Calculated properties

Crystal & Symmetry & System & Theory & ΔE_f [eV] \\
\hline
Ga2Al2AsPSb2 & Pm & neutral antimony vacancy (site 2 of 2), 32-atom cell, from the pure elements & MACE-MPA-0 (machine-learned potential) & 1.82 \\